DFT results

At the DFT (r2SCAN) level, the (001) surface plane of V3Ni6Al (P2_1/m) shows a surface energy of 2.58 J/m².
According to DFT (r2SCAN), the (100) surface of LiB2PN4 (I-42m) has a surface energy of 1.38 J/m².
At the r2SCAN+rVV10 level, the (001) surface plane of Co4P3S (Pm) shows a surface energy of 1.04 J/m².
According to DFT (r2SCAN), the (113) surface plane of Mn2Al2Si (P4/nmm) has a surface energy of 1.60 J/m².
According to DFT (r2SCAN), the (102) surface of TlAgMgCdSe4 (I-4) has a surface energy of 0.37 J/m².
At the DFT (r2SCAN) level, the (101) surface plane of Zn2(NH2)F3 (Pmn2_1) shows a surface energy of 0.30 J/m².
At the DFT (r2SCAN) level, the (2-41) surface plane of ScAlGe3O9 (P-1) shows a surface energy of 1.30 J/m².
According to DFT (r2SCAN), the (10-12) surface plane of HfTa2Co2CuInSn2 (P3m1) (non-spin-polarized) (remark: may be polar) has a surface energy of 2.04 J/m².
At the DFT (r2SCAN) level, the (100) surface plane of Ir3In6Te (Fmm2) shows a surface energy of 1.00 J/m².
According to DFT (r2SCAN), the (211) surface of BaBeHF3 (Pnma) has a surface energy of 0.51 J/m².
According to DFT (r2SCAN), the (201) surface plane of Yb2Hf3O8 (P-1) (remark: may be polar) has a surface energy of 1.21 J/m².
At the DFT (r2SCAN) level, the (103) surface of Mn4Sn3 (Pnma) shows a surface energy of 1.00 J/m².
According to DFT-PBEsol, the (001) surface plane of SrPd2Bi2 (I4/mmm) (remark: perhaps lowered by a distortion) has a surface energy of 0.52 J/m².
At the DFT (r2SCAN) level, the (110) surface of NiZn3 (I4/mmm) (no spin) shows a surface energy of 1.41 J/m².
According to r2SCAN+rVV10, the (110) surface plane of Sr4Bi2O (I4mm) has a surface energy of 0.74 J/m².
According to r2SCAN+rVV10, the (001) surface plane of BaTh2Sb2S (P4/nmm) has a surface energy of 0.47 J/m².
According to DFT (r2SCAN), the (010) surface plane of BaPd2Sn (Pnma) has a surface energy of 0.80 J/m².
According to DFT (r2SCAN), the (102) surface plane of orthorhombic Mo2C has a surface energy of 2.74 J/m².
According to DFT (r2SCAN), the (001) surface plane of KLi2TaSi4O12 (C2) (remark: may be polar) has a surface energy of 0.98 J/m².
According to DFT-PBEsol, the (001) surface of Cs5Nb14O20 (I4/mmm) has a surface energy of 0.04 J/m².
According to r2SCAN+rVV10, the (01-12) surface plane of MgCd2P2 (P-3m1) has a surface energy of 0.75 J/m².
According to DFT (r2SCAN), the (10-11) surface plane of CsSnP (P6_3mc) (remark: may be polar) has a surface energy of 0.39 J/m².
According to r2SCAN+rVV10, the (132) surface of Sr5As2Te2 (Cmcm) has a surface energy of 0.62 J/m².
According to DFT (r2SCAN), the (10-10) surface plane of TaWN2 (P-6m2) has a surface energy of 1.87 J/m².
According to r2SCAN+rVV10, the (0001) surface of Cu3Sn4I (R-3m) has a surface energy of 0.35 J/m².
According to r2SCAN+rVV10, the (0001) surface of W3N4 (R-3m) has a surface energy of 0.28 J/m².
At the DFT (r2SCAN) level, the (210) surface plane of NdAcON (P4/mmm) shows a surface energy of 0.95 J/m².
At the DFT (r2SCAN) level, the (2-1-12) surface plane of Ni6Co2O9 (P-31m) shows a surface energy of 1.16 J/m².
At the DFT (r2SCAN) level, the (10-11) surface plane of Sr2Pt6Si (R-3m) shows a surface energy of 1.02 J/m².
At the DFT (r2SCAN) level, the (101) surface plane of RbAgMgSnO4 (P2_1/c) shows a surface energy of 0.57 J/m².
According to r2SCAN+rVV10, the (130) surface plane of Ca4InO (Cmcm) has a surface energy of 0.77 J/m².
According to r2SCAN+rVV10, the (01-12) surface plane of W3Mo3Te8 (R3) has a surface energy of 0.58 J/m².